## O vacancy defect near the interface of an amorphous Al2O3 film with a β-Ga2O3(-201) substrate, 6.0 Å into the β-Ga2O3 from interface 1, total charge 0, reaction: the O vacancy + H2 → 2 H on its cations
r²SCAN results
remark: one path at one site in one model; not checked against measurements
energy of the transition state relative to the neutral site alone and H2 in the gas: 2.82 eV
energy of the final state relative to the neutral site alone and H2 in the gas: 0.85 eV

## an O vacancy near the interface of Al2O3 on Ge(001), 0.4 Å into the amorphous Al2O3 from interface 1, the upper (001) face of Ge against Al2O3, total charge 0, reaction: among the atoms of the O vacancy + H2, a step that breaks Ge-H, Ge-H and Al-O and forms Ge-H, Ge-H, Ge-O, O-Al, Al-O and Al-H
HSE results
remark: one path at one site in one model; a more direct path may be much lower; not checked against measurements
energy of the transition state relative to the neutral site alone and H2 in the gas: 1.86 eV

## V_O near the a-Al2O3/bixbyite-In2O3(001) interface, 7.2 Å into the bixbyite In2O3 from interface 2, total charge 0, reaction: the O vacancy + H2 → 2 H on its cations
r²SCAN results
remark: one path at one site in one model; an end point may not be fully relaxed; not checked against measurements
energy of the transition state relative to the neutral site alone and H2 in the gas: 1.67 eV
energy of the final state relative to the neutral site alone and H2 in the gas: 0.38 eV

## O vacancy in the vicinity of the a-SiO2/a-Al2O3 interface, 6.1 Å into the amorphous SiO2 from interface 1, total charge 0, reaction: among the atoms of Si-Si + H2, a step that breaks H-H and forms Si-H and Si-H
r²SCAN results
remark: one path at one site in one model; a more direct path may be much lower; may include a change elsewhere in the stack; not checked against measurements
energy of the transition state relative to the neutral site alone and H2 in the gas: 0.98 eV

## regular Al-O bond near the interface of Al2O3 on cation-terminated In0.5Ga0.5As(001), 1.3 Å into the amorphous Al2O3 from interface 1, the upper cation-terminated (001) face of In0.5Ga0.5As against Al2O3, total charge 0, reaction: among the atoms of Al-O + H2, a step that breaks Ga-O, O-Al, O-Al and H-H and forms Ga-H, In-O and O-H
HISS results
remark: one path at one site in one model; a more direct path may be much lower; not checked against measurements
energy of the transition state relative to the neutral site alone and H2 in the gas: 2.27 eV

## O vacancy near the interface of orthorhombic Hf0.5Zr0.5O2(100) on amorphous SiO2, 0.7 Å into the orthorhombic Hf0.5Zr0.5O2 from interface 1, total charge 0, reaction: the O vacancy + H2 → 2 H on its cations
RPBE results
remark: one path at one site in one model; the H2 is bound to the site; a doubtful saddle; no saddle lies above both ends; more than one step, with one saddle converged; not checked against measurements
energy of the transition state relative to the neutral site alone and H2 in the gas: 0.99 eV

## regular Si-Ge bond near the interface of SiO2 on Ge(001), 0.2 Å into the amorphous SiO2 from interface 2, total charge 0, reaction: Si-Ge + H2 → Si-H + H-Ge
r²SCAN results
remark: one path at one site in one model; not checked against measurements
energy of the transition state relative to the neutral site alone and H2 in the gas: 2.14 eV
energy of the final state relative to the neutral site alone and H2 in the gas: 0.88 eV

## regular Hf-O bond near the a-HfO2/a-In2O3 interface, 1.5 Å into the amorphous HfO2 from interface 2, total charge 0, reaction: among the atoms of Hf-O + H2, a step that breaks In-O, In-O, In-O, In-O, In-O, O-Hf and H-H and forms In-O, In-O, In-O, In-O, In-O, In-O, In-O, O-H and O-H
r2SCAN+rVV10 results
remark: one path at one site in one model; a more direct path may be much lower; an end point may not be fully relaxed; may include a change elsewhere in the stack; more than one step, with one saddle converged; not checked against measurements
energy of the transition state relative to the neutral site alone and H2 in the gas: 1.44 eV

## an O vacancy near the interface of amorphous ZrO2 on amorphous Al2O3, 0.1 Å into the amorphous Al2O3 from interface 1, total charge 0, reaction: the O vacancy + H2 → 2 H on its cations
r2SCAN+rVV10 results
remark: one path at one site in one model; the H2 is bound to the site; a doubtful saddle; no saddle lies above both ends; not checked against measurements
energy of the transition state relative to the neutral site alone and H2 in the gas: 0.60 eV

## O vacancy in the vicinity of the a-In3GaZn2O8/a-Al2O3 interface, 6.6 Å into the amorphous In3GaZn2O8 from interface 2, total charge 0, reaction: the O vacancy + H2 → 2 H on its cations
r²SCAN results
remark: one path at one site in one model; the H2 is bound to the site; an end point may not be fully relaxed; more than one step, with one saddle converged; not checked against measurements
energy of the transition state relative to the neutral site alone and H2 in the gas: 1.67 eV

## an O vacancy near the interface of monoclinic HfO2(001) on amorphous SiO2, 1.5 Å into the monoclinic HfO2 from interface 1, total charge 0, reaction: the O vacancy + H2 → 2 H on its cations
r²SCAN results
remark: one path at one site in one model; the H2 is bound to the site; a doubtful saddle; no saddle lies above both ends; not checked against measurements
energy of the transition state relative to the neutral site alone and H2 in the gas: -0.17 eV

## regular Si-Si bond near the Si4O5N2/Si(001) interface, 0.1 Å into the amorphous Si4O5N2 from interface 2, total charge 0, reaction: Si-Si + H2 → Si-H + H-Si
HSE results
remark: one path at one site in one model; more than one step, with one saddle converged; not checked against measurements
energy of the transition state relative to the neutral site alone and H2 in the gas: 2.38 eV

## a regular Zn-O bond near the interface of amorphous HfO2 on amorphous InGaZn4O7, 0.2 Å into the amorphous HfO2 from interface 1, total charge 0, reaction: Zn-O + H2 → Zn-H + H-O
HSE results
remark: one path at one site in one model; an end point may not be fully relaxed; not checked against measurements
energy of the transition state relative to the neutral site alone and H2 in the gas: 2.23 eV
energy of the final state relative to the neutral site alone and H2 in the gas: 1.18 eV

## regular Ge-Ge bond near the GeO2/Ge(001) interface, 1.1 Å into the Ge from interface 1, total charge 0, reaction: Ge-Ge + H2 → Ge-H + H-Ge
HSE results
remark: one path at one site in one model; not checked against measurements
energy of the transition state relative to the neutral site alone and H2 in the gas: 2.99 eV
energy of the final state relative to the neutral site alone and H2 in the gas: 1.36 eV

## regular Ga-O bond near the a-HfO2/a-InGa3Zn2O8 interface, 1.6 Å into the amorphous InGa3Zn2O8 from interface 2, total charge 0, reaction: among the atoms of Ga-O + H2, a step that breaks Ga-O, In-O, In-O, Hf-O, Hf-H and H-H and forms In-H, O-Hf and O-H
HISS results
remark: one path at one site in one model; a more direct path may be much lower; not checked against measurements
energy of the transition state relative to the neutral site alone and H2 in the gas: 1.90 eV

## oxygen vacancy near the SiO2/Si(001) interface, 0.0 Å into the Si from interface 1, total charge 0, reaction: Si-Si + H2 → Si-H + H-Si
r²SCAN results
remark: one path at one site in one model; not checked against measurements
energy of the transition state relative to the neutral site alone and H2 in the gas: 2.31 eV